First-principles data

r2SCAN run on Sn3RhCa3 (C2/m) finished: NN Rh–Sn separation = 2.64 Å, first-neighbor distance r(Sn–Sn) = 2.89 Å, NN Ca–Sn separation = 3.20 Å, NN Ca–Rh separation = 3.22 Å
r2SCAN run on Al2AgY (Cmcm) finished: Im ε_inter at ħω = 3 eV = 16, Im ε_inter at ħω = 5 eV = 6.8